First-principles data

| crystal | space group | system | functional | remark | result |
|---|---|---|---|---|---|
| ordered Cd$_{0.5}$Zn$_{0.5}$O | No. 160 | - | r2SCAN meta-GGA | - | formation energy -1.3 eV/atom |
| ordered Hf$_{0.5}$Zr$_{0.5}$S$_2$ | No. 164 | (0001) biaxial strain, ε = +1.5% | PBE+D3(BJ) | - | lowest optical phonon at the zone centre (negative if imaginary) 28.72 cm⁻¹; mean electronic relative permittivity 9.146; long-wavelength refractive index (mean over directions) 3.024 |
| ReMo3S4Se4 | P3m1 | ε_biax = -2.25% in the (0001) plane | PBE+D3(BJ) | - | volume 18 Å³/atom |
| ordered Si$_{0.5}$Sn$_{0.5}$ | No. 160 | - | r2SCAN meta-GGA | - | volume 27 Å³/atom |
| ordered Cd$_{0.25}$Zn$_{0.75}$O | No. 215 | - | DFT (PBEsol) | doubtful: the gap is so narrow that the bands may be inverted | mean electron effective mass 0.05 m_e |
| tetragonal tungstia | No. 129 | -1.5% (100) biaxial strain, out-of-plane dimension fixed | DFT (PBEsol) | doubtful | hole mass (harmonic mean over directions) 1.612 m_e |
| L10 NiCu | P4/mmm | -1.6% biaxial strain in the (001) plane | DFT (PBE) | doubtful | density of states within about 0.2 eV of the Fermi level 1.086 states/eV per atom |
| ordered CdS$_{0.5}$Se$_{0.25}$Te$_{0.25}$ | No. 47 | - | DFT (PBEsol) | - | density of states within about 0.2 eV of the Fermi level 0.168 states/eV per atom |